DFT results

1. diamond cubic Si (Fd-3m), Au on Si's site next to Sb on Si's site, charge 0, spin 1, about C3v symmetry, nucleus: Si with 4 Si at 2.34 to 2.36 Å, 5.85 Å from the atom with the most spin, mean of 3 alike: r2SCAN on HSE06 geometries (remark: the ground state is unsure) spin-up minus spin-down electron count in the atom's Voronoi cell 0.020 electrons
2. monoclinic HfO2 (P21/c), Mg on Hf's site next to Nb on Hf's site, charge 0, spin 1/2, about C1 symmetry, nucleus: Hf with 7 O at 2.06 to 2.23 Å, 2.23 Å from the atom with the most spin: hybrid DFT (HSE06) (remark: this charge is never the stable one) spin-up minus spin-down electron count in the atom's Voronoi cell -0.012 electrons, p-orbital spin population in the atom's PAW sphere -0.001 electrons, atomic d spin population ρd (PAW sphere) -0.012 electrons